Q: What does HSE06//r2SCAN+rVV10 give for the reaction H(surface) + HCl(g) → Cl(surface) + H2(g) on mixed H/Cl-terminated Si(100)-(2×1), made from the one-H-per-dimer-atom surface by replacing 6.8 H per nm² with Cl (1.18 nm² cell) (remark: r2SCAN+rVV10 missed its lab check on metals)?
A: The mean energy of reaction for building up this coverage from zero is -0.60 eV and the interval-averaged reaction energy (coverage from 5.1/nm² to the current coverage) is -0.54 eV.